[r²SCAN] Mg2InGa3O8 (R-3m), neutral O vacancy (next to 2 Ga, 1 In and 1 Mg), 28-atom cell, from the pure elements (remark: doubtful: it includes the strain energy of another functional's geometry): formation energy = 5.26 eV
[PET-OMat-S (machine-learned potential)] zincblende Si0.5Ge0.5, neutral antisite germanium on the silicon sublattice (GeSi), Ge-rich limit, 32-atom supercell: formation energy = 0.02 eV